Simulation summary

- γ-Nb5Si3, In substituting for Si, 1/12 substitution: MACE-MPA-0 (machine-learned potential) ΔE_sub 2.48 eV
- ordered GaAs0.5Sb0.5 (P1, triclinic), Sn substituting for Ga (site 4 of 4), 1/16 substitution: r²SCAN (remark: doubtful) ΔE_sub 1.28 eV